Computed values

Task: estimate the r2SCAN+rVV10 result for MgCaK2As2 in P-4m2, no. 115.
Answer: closest Ca–As contact distance 2.84 Å, closest Mg–As contact distance 2.84 Å and closest K–As contact distance 3.36 Å

Task: estimate the r2SCAN+U+rVV10 result for CrMnCl6 in C2, no. 5.
Answer: closest Mn–Cl contact distance 2.29 Å and closest Cr–Cl contact distance 2.32 Å

Task: estimate the r2SCAN result for LiEuP4O12 in C2/c.
Answer: closest P–O contact distance 1.49 Å, closest Li–O contact distance 1.94 Å and closest Eu–O contact distance 2.32 Å

Task: estimate the r2SCAN result for MgSr3Ge2O8 in P-3m1, no. 164.
Answer: closest Ge–O contact distance 1.71 Å, closest Mg–O contact distance 2.07 Å and closest Sr–O contact distance 2.29 Å

Q: What does r2SCAN give for PrAgOSe in P4/nmm?
A: The closest Pr–O contact distance is 2.37 Å and the closest Ag–Se contact distance is 2.78 Å.

Task: estimate the r2SCAN result for Zn6Mn in R-3m, no. 166.
Answer: Zn–Zn nearest-neighbor distance 2.49 Å and closest Mn–Zn contact distance 2.65 Å

Task: estimate the r2SCAN result for Sn3PdSc3 in C2/m, no. 12.
Answer: closest Pd–Sn contact distance 2.61 Å and closest Sc–Sn contact distance 2.90 Å

Task: estimate the r2SCAN result for CuIrHf4 in Cmmm, no. 65.
Answer: closest Hf–Cu contact distance 2.82 Å and closest Hf–Ir contact distance 2.82 Å

Task: estimate the r2SCAN+U result for IrCrLaO6 in P-31c, no. 163.
Answer: closest Ir–O contact distance 1.94 Å, closest Cr–O contact distance 1.95 Å and closest La–O contact distance 2.44 Å

Q: What does r2SCAN give for Ba2Rh6SnAs in R-3?
A: The closest Rh–As contact distance is 2.48 Å, the closest Rh–Sn contact distance is 2.71 Å and the closest Ba–As contact distance is 3.25 Å.

Q: What does r2SCAN give for Mg2Ba2GeSi in P4mm, no. 99?
A: The closest Mg–Si contact distance is 2.82 Å, the closest Mg–Ge contact distance is 2.84 Å, the closest Ba–Ge contact distance is 3.46 Å and the closest Ba–Si contact distance is 3.47 Å.

Task: estimate the r2SCAN result for CsPaV2O7 in P4/mmm.
Answer: closest V–O contact distance 1.64 Å, closest Pa–O contact distance 2.44 Å and closest Cs–O contact distance 3.13 Å

Task: estimate the r2SCAN result for GaPdSrGe2 in I-4m2, no. 119.
Answer: Ge–Ge nearest-neighbor distance 2.57 Å, closest Ga–Ge contact distance 2.58 Å, closest Pd–Ge contact distance 2.58 Å and closest Sr–Ge contact distance 3.32 Å

Task: estimate the r2SCAN result for Os3U2Si5 in C2/c, no. 15.
Answer: closest Os–Si contact distance 2.36 Å and closest U–Si contact distance 2.95 Å

Q: What does r2SCAN give for SnHgGeO5 in C2/c, no. 15?
A: The closest Ge–O contact distance is 1.75 Å, the closest Sn–O contact distance is 2.03 Å and the closest Hg–O contact distance is 2.15 Å.

Q: What does r2SCAN give for SnInPd6Ba2 in C2/m, no. 12?
A: The closest Pd–Sn contact distance is 2.63 Å, the closest Pd–In contact distance is 2.68 Å and the closest Ba–Pd contact distance is 3.34 Å.